Computed values

InGaZnO4 in a low-density amorphous state at 4.75 g/cm³, H atom (neighbours Zn at 1.68 Å (which has 3 O), In at 1.90 Å (5 O); nearest O at 2.69 and 2.79 Å) at interstitial H (charge -1; as H on metal; nearest metals Zn at 1.7 Å, In at 1.9 Å, In at 3.4 Å, Zn at 3.5 Å and Ga at 3.5 Å) by LAK on r²SCAN geometries (remark: such values missed their lab check, which had only other elements; a learned potential made the glass; usually not the lowest form at this charge; includes a lasting rearrangement of the glass) -> quadrupole coupling C_Q of ²H 0.057 MHz, field-gradient asymmetry η 0.47